DFT results

When silicon on the nitrogen site in beta-Si3N4 (space group P63/m, #176) (charge +2, spin 1/2, on the N site with 3 Si at a mean 1.73 Å, about C1 symmetry) is calculated with DD-PBE0 on HSE06 geometries, the total nitrogen spin population is 0.41 electrons and the total silicon spin population is 0.58 electrons.

We ran DD-PBE0 on HSE06 geometries on nitrogen on the oxygen site in sinoite (Si2N2O) (charge 0, spin 1/2, about Cs symmetry) and found that its total nitrogen spin population is 0.98 electrons, its total oxygen spin population is 0.01 electrons and its total silicon spin population is 0.01 electrons.